| Compound | Case | Theory | Remark | Isotropic hyperfine interaction with the ²⁹Si nucleus [MHz] | Anisotropic ²⁹Si hyperfine constant b (A∥ = a + 2b) [MHz] |
|---|---|---|---|---|---|
| Si (silicon) | Sn-C pair (Sn_Si–C_i), charge +1, spin 1/2, about Cs symmetry, nucleus: Si with 1 C at 1.83 Å, 3 Si at 2.33 to 2.65 Å and 1 Sn at 2.70 Å, 1.83 Å from the atom with the most spin | r2SCAN on HSE06 geometries | sensitive to the k-mesh; rough, as it's sensitive to the k-mesh; the isotropic part lacks core polarization | 35.8 | -0.94 |